* Y6Rh2Ge [Immm]: DFT-r2SCAN density of states at the Fermi level 0.58 per eV per atom
* VZnF5 [C2/c, No. 15]: r²SCAN+U V/N 12.5 Å^3/atom
* YCuZn [Pnma]: DFT-r2SCAN optical absorption per unit volume of a small spherical particle in water between 400 and 700 nm 27 μm²/μm³, optical absorption per unit volume of a small spherical particle in water between 700 and 1350 nm 4.1 μm²/μm³
* HgS [Pmmn, No. 59]: r²SCAN+rVV10 valence-band density-of-states effective mass 0.57 m0, effective valence band density of states (300 K) 1.1e+19 per cm³, ΔE(VB1–VB2) 0.04 eV